V3Rh contact to SiGe (110) / DFT (r2SCAN) / interface energy: 0.62 J/m²
HfGe contact to Si (001) / DFT (r2SCAN) / interface energy: 0.88 J/m²
ScGe on c-BN(110) / DFT (r2SCAN) / interface energy: 2.39 J/m²
silver–tantalum interface / DFT (r2SCAN) / interface energy: 0.917 J/m² / work of separation: 2.564 J/m²
YSn3 contact to GaAs (001) / DFT (r2SCAN) / interface energy: 0.01 J/m²
VGe2 contact to InGaAs2 (001) / DFT (r2SCAN) / interface energy: 1.07 J/m²
Mo3Si contact to ZnSe (001) / DFT (r2SCAN) / interface energy: 1.80 J/m²
HfGe2 on Si(110) / DFT (r2SCAN) / interface energy: 0.61 J/m²
ZrSi contact to Si (110), with Sc segregation / DFT (r2SCAN) / interface energy: 0.65 J/m²
TiSb on SiGe(001) / DFT (r2SCAN) / interface energy: 0.65 J/m²
Ta on Ge(001) / DFT (r2SCAN) / interface energy: 0.64 J/m²
YZn3 contact to O-terminated diamond (001) / DFT (r2SCAN) / interface energy: -3.09 J/m²
ScGa2 contact to 3C-SiC (001) / DFT (r2SCAN) / interface energy: 1.75 J/m²
LaPt2 on ZnO(000-1) / DFT (r2SCAN) / interface energy: -1.24 J/m²
ScCo contact to 4H-SiC (0001) / DFT (r2SCAN) / interface energy: 1.54 J/m²
ScGa contact to GaN (10-10) / DFT (r2SCAN) / interface energy: 0.62 J/m²
YPt3 contact to AlGaN2 (000-1) / DFT (r2SCAN) / interface energy: 0.87 J/m²
ErSb contact to AlN (000-1) / DFT (r2SCAN) / interface energy: 1.56 J/m²
HfRu on AlGaN2(0001) / DFT (r2SCAN) / interface energy: 1.63 J/m²
TaAl3 contact to β-Ga2O3 (100) / DFT (r2SCAN) / interface energy: -2.63 J/m²
ScCo contact to GaN (000-1) / DFT (r2SCAN) / interface energy: 0.76 J/m²
WRh3 contact to AlN (000-1) / DFT (r2SCAN) / interface energy: 2.48 J/m²
NiB on diamond(110) / DFT (r2SCAN) / interface energy: 3.72 J/m²
Au2Pb on AlN(000-1) / DFT (r2SCAN) / interface energy: 1.44 J/m²
SrSi contact to Si (110) / DFT (r2SCAN) / interface energy: 0.69 J/m²
Be on AlGaSb2(110) / DFT (r2SCAN) / interface energy: 1.66 J/m²
ZrSi on Si(001), with segregated Ge / DFT (r2SCAN) / interface energy: 1.59 J/m²
Ti2In5 contact to Si (001) / DFT (r2SCAN) / interface energy: 0.94 J/m²
W2B contact to ZnO (000-1) / DFT (r2SCAN) / interface energy: 1.35 J/m²
CaSi contact to Si (001), with Ir segregation / DFT (r2SCAN) / interface energy: 0.40 J/m²
PdZn contact to ZnO (10-10) / DFT (r2SCAN) / interface energy: 1.44 J/m²
YGa6 contact to SiGe (001) / DFT (r2SCAN) / interface energy: 0.37 J/m²